Computed values

formula	space group	theory	result
MgHgS2	P-4m2	HSE06@PBE	calculated smallest direct gap 2.126 eV
W2Zr	Fd-3m	DFT-PBE	density of states within about 0.2 eV of the Fermi level 0.443 states/eV per atom